Compound	Space group	Case	Functional	Remark	Result
α-quartz SiO2	P3221	Al on Si's site, charge +1, spin 1, about C2 symmetry, nucleus: O with 2 Si at 1.59 to 1.63 Å, 2.54 Å from the atom with the most spin, mean of 2 alike	hybrid DFT (HSE06)	HSE06, which gave the structure, may spread the hole too far	isotropic ¹⁷O hyperfine constant A_iso -5.57 MHz; ¹⁷O anisotropic hfi parameter (A∥ − a)/2 -6.84 MHz; ¹⁷O CQ -4.81 MHz; nuclear quadrupole coupling asymmetry η 0.39; atomic spin population (Voronoi partitioning) 0.075 electrons; atomic s spin population ρs (PAW sphere) 0.002 electrons
monoclinic ZrO2	P2_1/c	Cu_{Zr}, charge 0, spin 1/2, about C1 symmetry, nucleus: O with 1 Cu at 1.86 Å and 2 Zr at 2.14 to 2.20 Å, 2.77 Å from the atom with the most spin	DD-PBE0 on HSE06 geometries	-	isotropic ¹⁷O hyperfine constant A_iso -6.64 MHz; ¹⁷O anisotropic hfi parameter (A∥ − a)/2 -4.90 MHz; ¹⁷O CQ -7.10 MHz; atomic spin population (Voronoi partitioning) 0.028 electrons
alpha-Al2O3	R-3c	Sb on Al's site, charge +1, spin 1/2, about C3 symmetry, nucleus: O with 3 Al at 1.85 to 1.97 Å and 1 Sb at 2.04 Å, 2.04 Å from the atom with the most spin, mean of 3 alike	hybrid DFT (HSE06)	this charge is never the stable one	isotropic ¹⁷O hyperfine constant A_iso -121 MHz; ¹⁷O anisotropic hfi parameter (A∥ − a)/2 -27.4 MHz; ¹⁷O CQ 2.70 MHz; nuclear quadrupole coupling asymmetry η 0.74; atomic spin population (Voronoi partitioning) 0.157 electrons; atomic s spin population ρs (PAW sphere) 0.014 electrons
HfZrO4	Pc	La_{Hf}, polar orthorhombic phase, Hf and Zr in alternate (001) planes, charge +1, spin 1, about C1 symmetry, nucleus: O with 2 Hf at 2.14 to 2.20 Å, 1 Zr at 2.28 Å and 1 O at 2.31 Å, with the most spin	DD-PBE0 on HSE06 geometries	a lower, rearranged state exists; the defect's images may have set the spin's place	isotropic ¹⁷O hyperfine constant A_iso -25.3 MHz; ¹⁷O anisotropic hfi parameter (A∥ − a)/2 -46.6 MHz; ¹⁷O CQ -9.19 MHz; atomic spin population (Voronoi partitioning) 0.589 electrons
monoclinic HfO2	P21/c	Ta on Hf's site, charge -1, spin 1, about C1 symmetry, nucleus: O with 3 Hf at 2.12 to 2.24 Å and 1 Ta at 2.21 Å, 2.21 Å from the atom with the most spin	r²SCAN on HSE06 geometries	in a test radical the isotropic part was over 25% off the all-electron value	isotropic ¹⁷O hyperfine constant A_iso -2.29 MHz; ¹⁷O anisotropic hfi parameter (A∥ − a)/2 -2.55 MHz
wurtzite ZnO	P63mc	Ag on Zn's site, charge +1, spin 1, about Cs symmetry, nucleus: O with 3 Zn at 2.02 Å and 1 Ag at 2.13 Å, 2.13 Å from the atom with the most spin, mean of 2 alike	hybrid DFT (HSE06)	-	isotropic ¹⁷O hyperfine constant A_iso -26.1 MHz; ¹⁷O anisotropic hfi parameter (A∥ − a)/2 -31.7 MHz; ¹⁷O CQ -7.35 MHz; nuclear quadrupole coupling asymmetry η 0.02; atomic spin population (Voronoi partitioning) 0.402 electrons; atomic s spin population ρs (PAW sphere) 0.009 electrons
rock-salt MgO	-	C_{O}, charge +2, spin 1, about C2v symmetry, nucleus: O with 6 Mg at 2.09 to 2.16 Å, 2.78 Å from the atom with the most spin, mean of 4 alike	DD-PBE0 on HSE06 geometries	this charge is never the stable one	isotropic ¹⁷O hyperfine constant A_iso -2.83 MHz; ¹⁷O anisotropic hfi parameter (A∥ − a)/2 -2.28 MHz; atomic spin population (Voronoi partitioning) 0.025 electrons
anatase TiO2	I41/amd	Cu on Ti's site, charge -2, spin 1/2, about C2v symmetry, nucleus: O with 2 Ti at 1.86 to 1.93 Å and 1 Cu at 1.96 Å, 1.96 Å from the atom with the most spin, mean of 2 alike	DD-PBE0 on HSE06 geometries	-	isotropic ¹⁷O hyperfine constant A_iso -45.2 MHz; ¹⁷O anisotropic hfi parameter (A∥ − a)/2 -8.99 MHz; ¹⁷O CQ -2.15 MHz; atomic spin population (Voronoi partitioning) 0.052 electrons
zircon-type HfSiO4	-	Si_{Hf}, charge +1, spin 1/2, about C1 symmetry, nucleus: O with 1 Si at 1.67 Å and 1 Hf at 2.15 Å, with the most spin	hybrid DFT (HSE06)	a lower, rearranged state exists	isotropic ¹⁷O hyperfine constant A_iso -51.1 MHz; ¹⁷O anisotropic hfi parameter (A∥ − a)/2 -116 MHz; ¹⁷O CQ -12.8 MHz; nuclear quadrupole coupling asymmetry η 0.67; atomic spin population (Voronoi partitioning) 0.747 electrons; atomic s spin population ρs (PAW sphere) 0.012 electrons
InGaZnO4	P2/m	Rh_{Ga}, Ga and Zn ordered in rows, charge +1, spin 1/2, about Cs symmetry, nucleus: O with 1 Ga at 1.89 Å, 1 Rh at 1.93 Å and 1 Zn at 2.06 Å, 1.93 Å from the atom with the most spin, mean of 2 alike	r²SCAN on HSE06 geometries	in a test radical the isotropic part was over 25% off the all-electron value	isotropic ¹⁷O hyperfine constant A_iso -49.8 MHz; ¹⁷O anisotropic hfi parameter (A∥ − a)/2 -16.8 MHz
rutile SnO2	-	V_{O}–N_{O} pair, charge +2, spin 1/2, about C2v symmetry, nucleus: O with 3 Sn at 2.04 to 2.07 Å, 3.45 Å from the atom with the most spin, mean of 2 alike	PBEsol on HSE06 geometries	-	isotropic ¹⁷O hyperfine constant A_iso 0.65 MHz; ¹⁷O anisotropic hfi parameter (A∥ − a)/2 -0.59 MHz; ¹⁷O CQ 6.44 MHz; atomic spin population (Voronoi partitioning) 0.002 electrons